Q: What does r2SCAN meta-GGA give for titanium molybdenum rhenium sulfide (Ti4Mo13Re3S32) (No. 160)?
A: The shear modulus is 43 GPa and the Young's modulus is 113 GPa.

Q: What does r2SCAN meta-GGA give for Fe3Ni24Si5 (Pm-3m)?
A: The shear modulus is 106 GPa and the Young's modulus is 276 GPa.

Q: What does r2SCAN meta-GGA give for VFe2B4 (Immm)?
A: The shear modulus is 201 GPa and the Young's modulus is 474 GPa.

Task: estimate the r2SCAN+D4 result for Bi2Sb2Se3 (No. 166).
Answer: shear modulus 19 GPa and Young's modulus 49 GPa

Q: What does r2SCAN meta-GGA give for Ba7Ir6O19 (C2/m)?
A: The shear modulus is 48 GPa and the Young's modulus is 125 GPa.

Q: What does r2SCAN meta-GGA give for lithium beryllium antimonide (LiBeSb) (No. 216)?
A: The shear modulus is 36.1 GPa and the Young's modulus is 88.3 GPa.

Q: What does r2SCAN meta-GGA give for K2Ca2NClF2 (R-3m)?
A: The shear modulus is 25 GPa and the Young's modulus is 65 GPa.

Q: What does r2SCAN meta-GGA give for intermetallic Ti6GaAl (No. 225)?
A: The shear modulus is 67 GPa and the Young's modulus is 167 GPa.

Task: estimate the r2SCAN+U result for Co2MnO4 (P4122).
Answer: shear modulus 68 GPa and Young's modulus 180 GPa

Q: What does r2SCAN meta-GGA give for L21 AlMnCo2?
A: The shear modulus is 118 GPa and the Young's modulus is 295 GPa.

Q: What does r2SCAN meta-GGA give for Ni4Pd13Sn3 (Imma)?
A: The shear modulus is 56 GPa and the Young's modulus is 150 GPa.

Q: What does r2SCAN meta-GGA give for intermetallic TaOsIr (No. 62)?
A: The shear modulus is 163 GPa and the Young's modulus is 418 GPa.

Task: estimate the r2SCAN meta-GGA result for BiGaO3 (Pmc21).
Answer: shear modulus 57 GPa and Young's modulus 145 GPa

Q: What does r2SCAN+U give for iron titanium oxide (Fe2Ti2O7) (No. 8)?
A: The shear modulus is 28 GPa and the Young's modulus is 75 GPa.

Task: estimate the r2SCAN meta-GGA result for TiCrMnC (P4/mmm).
Answer: shear modulus 122 GPa and Young's modulus 280 GPa

Q: What does DFT-LDA give for intermetallic PaPt2Sn (No. 194)?
A: The shear modulus is 36 GPa and the Young's modulus is 102 GPa.

Q: What does r2SCAN meta-GGA give for samarium cobalt boride (SmCo4B4) (No. 86)?
A: The shear modulus is 119 GPa and the Young's modulus is 301 GPa.

Task: estimate the r2SCAN meta-GGA result for calcium manganese aluminum silicide (Ca2MnAlSi2) (No. 164).
Answer: shear modulus 34 GPa and Young's modulus 84 GPa

Task: estimate the r2SCAN meta-GGA result for titanium nickel silicide (Ti4Ni4Si7) (No. 139).
Answer: shear modulus 111 GPa and Young's modulus 278 GPa

Q: What does r2SCAN meta-GGA give for SnGe7P16 (No. 6)?
A: The shear modulus is 16 GPa and the Young's modulus is 39 GPa.

Task: estimate the r2SCAN+rVV10 result for InCa3SbTe3 (No. 221).
Answer: shear modulus 18 GPa and Young's modulus 47 GPa

Task: estimate the r2SCAN meta-GGA result for intermetallic CrRhPt2 (No. 123).
Answer: shear modulus 123 GPa and Young's modulus 315 GPa

Q: What does r2SCAN meta-GGA give for YMnNiGe2 (P4/nmm)?
A: The shear modulus is 59 GPa and the Young's modulus is 148 GPa.

Q: What does r2SCAN meta-GGA give for LaAl2 (P42/mmc)?
A: The shear modulus is 48 GPa and the Young's modulus is 116 GPa.

Task: estimate the r2SCAN+rVV10 result for potassium iron sulfide (KFe2S3) (No. 63).
Answer: shear modulus 14 GPa and Young's modulus 35 GPa

Q: What does r2SCAN+U give for copper iron titanium oxide (Cu4FeTiO6) (No. 8)?
A: The shear modulus is 40 GPa and the Young's modulus is 109 GPa.

Q: What does r2SCAN+U+rVV10 give for Fe2O3 (C2/m)?
A: The shear modulus is 60 GPa and the Young's modulus is 160 GPa.
Measurements on Fe2O3 (hematite, R-3c) find a shear modulus of 91 GPa (298 K, isotropic average) and a Young's modulus of 200 GPa (approximate).

Task: estimate the r2SCAN meta-GGA result for wulfenite (PbMoO4) (I41/a).
Answer: shear modulus 26 GPa and Young's modulus 70 GPa
Experiment gives it a shear modulus of 25 GPa (wulfenite, single crystal, 298 K, isotropic average) and a Young's modulus of 66 GPa.

Task: estimate the r2SCAN+rVV10 result for In18As15S4 (No. 146).
Answer: shear modulus 20 GPa and Young's modulus 53 GPa

Task: estimate the r2SCAN meta-GGA result for alpha-triberyllium dinitride.
Answer: shear modulus 201 GPa and Young's modulus 465 GPa

Q: What does r2SCAN meta-GGA give for magnesium metasilicate (No. 155)?
A: The shear modulus is 138 GPa and the Young's modulus is 344 GPa.
As measured, MgSiO3 (perovskite) has a shear modulus of 177 GPa (single crystal, aggregate average, Brillouin spectroscopy). As measured, MgSiO3 (phase not stated) has a Young's modulus of 90 GPa (ceramic).

Q: What does r2SCAN meta-GGA give for scandium gallium boride (Sc6Ga2B) (No. 225)?
A: The shear modulus is 55 GPa and the Young's modulus is 132 GPa.